DFT results

gas-phase dissociation Hf(NH2)3(NMe2)⁺ → Hf(NH2)2(NMe2)⁺ + NH2
functional: ωB97M-V//ωB97X-D3(BJ)
remark: not checked against measurements
dissociation energy at 0 K: 2.98 eV